Compound & Symmetry & Theory & DOS within ~0.2 eV of EF [states/eV per atom] & Isotropic shear modulus μ (Hill approximation) [GPa] & Hill-averaged Young's modulus [GPa] & Elastic modulus C11 [GPa] & Elastic modulus C12 [GPa] & Elastic modulus C13 [GPa] \\
\hline
Sn2Au2Ni & P-6m2 & DFT (PBEsol) & 0.361 & 28.96 & 80.23 & 155.1 & 99.07 & 83.12 \\